Within PBEsol+D3, diamond (C) (remark: doubtful: it includes the strain energy of another functional's geometry) is found to have an energy relative to the C2/m structure of -229.6 meV/atom.
SbS2 (Pa-3, No. 205) was studied in r²SCAN+D4 (remark: doubtful: it includes the strain energy of another functional's geometry), where its energy relative to the C2/m structure equals 259.0 meV/atom.
Within PBEsol, Cs3RhF6 (R-3) is found to have an energy relative to the C2/m structure of 0.14 meV/atom.
Within LDA, CoGe (F-43m, No. 216) (remark: doubtful: it includes the strain energy of another functional's geometry) is found to have an energy relative to the C2/m structure of 830.8 meV/atom.
YO2 (P42/mnm) was studied in TPSS (remark: doubtful: it includes the strain energy of another functional's geometry), where its energy relative to the C2/m structure equals 505.3 meV/atom.
Within BLYP, Fe2S3 (P21/m, No. 11) (remark: doubtful: it includes the strain energy of another functional's geometry) is found to have an energy relative to the C2/m structure of -52.30 meV/atom.
Cu2Te (Cmcm, No. 63) was studied in HSE06+D3(BJ) (remark: doubtful: it includes the strain energy of another functional's geometry), where its energy relative to the C2/m structure equals 135.4 meV/atom.
α-NaSbS2 (initial symmetry P-1) was studied in r2SCAN, where its energy relative to the C2/m structure equals -25.80 meV/atom.
Within r2SCAN, stishovite (SiO2) (P42/mnm) is found to have an energy relative to the C2/m structure of -56.46 meV/atom.
AsSb (Fm-3m, No. 225) was studied in vdW-DF3-opt1 (remark: doubtful: it includes the strain energy of another functional's geometry), where its energy relative to the C2/m structure equals 36.36 meV/atom.
SbSe2 (C2/m, No. 12) (initialized in the C2 phase) was studied in rev-vdW-DF2, where its energy relative to the C2/m structure equals 0.27 meV/atom.
wurtzite InSb (P63mc, No. 186) was studied in HSE06 (remark: doubtful: it includes the strain energy of another functional's geometry), where its energy relative to the C2/m structure equals -326.1 meV/atom.
PdSnSe4 (C2/m) (started as P-1) was studied in SCAN+rVV10, where its energy relative to the C2/m structure equals 0.01 meV/atom.
TiS2 (P63/mmc, No. 194) was studied in LDA (VWN) (remark: doubtful: it includes the strain energy of another functional's geometry), where its energy relative to the C2/m structure equals -32.88 meV/atom.
Within rev-vdW-DF2, CdI2-type SiS2 (P-3m1, No. 164) is found to have an energy relative to the C2/m structure of -124.7 meV/atom.
Within vdW-DF3-opt2, KCl2 (Fm-3m, No. 225) (remark: doubtful: it includes the strain energy of another functional's geometry) is found to have an energy relative to the C2/m structure of 324.7 meV/atom.
FePdNi (I4mm, No. 107) was studied in WC (remark: doubtful: it includes the strain energy of another functional's geometry), where its energy relative to the C2/m structure equals 5.37 meV/atom.
Within PET-MAD-S 1.6 (machine-learned potential), CuS (P63mc, No. 186) is found to have an energy relative to the C2/m structure of -66.24 meV/atom.
Within HSE06, CaCu2Sn2 (P4/nmm, No. 129) (remark: doubtful: it includes the strain energy of another functional's geometry) is found to have an energy relative to the C2/m structure of 35.72 meV/atom.
PbAs (P-3m1, No. 164) was studied in PET-OMat-S (machine-learned potential) (remark: doubtful: it includes the strain energy of another functional's geometry), where its energy relative to the C2/m structure equals 138.0 meV/atom.
Within HISS, Al3S4 (Fd-3m, No. 227) (remark: doubtful: it includes the strain energy of another functional's geometry) is found to have an energy relative to the C2/m structure of -41.10 meV/atom.
CoFe (R-3m) was studied in RPA@PBEsol (remark: doubtful: it includes the strain energy of another functional's geometry), where its energy relative to the C2/m structure equals -155.0 meV/atom.
Within HSE06, Ti5Ir (Cmmm, No. 65) (remark: doubtful: it includes the strain energy of another functional's geometry) is found to have an energy relative to the C2/m structure of 21.61 meV/atom.
Within HSE06, rutile GeO2 (P42/mnm) (remark: doubtful: two programs disagree under PBEsol) is found to have an energy relative to the C2/m structure of -47.33 meV/atom.
BaBiO3 (Fm-3m, No. 225) was studied in rSCAN (remark: doubtful: it includes the strain energy of another functional's geometry), where its energy relative to the C2/m structure equals 25.05 meV/atom.
Within LDA, Sc2O3 (R3m, No. 160) (remark: doubtful: it includes the strain energy of another functional's geometry) is found to have an energy relative to the C2/m structure of 66.52 meV/atom.
Within RPA@r²SCAN, PdSi2 (Pnnm, No. 58) is found to have an energy relative to the C2/m structure of -63.52 meV/atom.
Within PBEsol, GdO2 (Fm-3m) is found to have an energy relative to the C2/m structure of 178.6 meV/atom, a Poisson's ratio (Hill average) of 0.374, a longitudinal speed of sound in a polycrystal of 4.961 km/s, a transverse speed of sound in a polycrystal of 2.223 km/s and an elastic Debye temperature of 317.6 K.
CuAsSe4 (I41md, No. 109) was studied in PET-OMAD-S (machine-learned potential), where its energy relative to the C2/m structure equals 206.9 meV/atom.
Within SevenNet-0 (machine-learned potential), Zr2PdSi2 (P4/mbm, No. 127) is found to have an energy relative to the C2/m structure of -5.20 meV/atom.
Within LDA, O (Cmme, No. 67) is found to have an energy relative to the C2/m structure of -222.1 meV/atom.
Within RPA@r²SCAN, CrAs2 (Cmc21, No. 36) is found to have an energy relative to the C2/m structure of 33.13 meV/atom.